MnSc5Nb6O24 [P-1]
functional: r2SCAN
volume per atom: 11.5 Å^3/atom

CoNi3Si6P2 [#166]
functional: r2SCAN
volume per atom: 13.0 Å^3/atom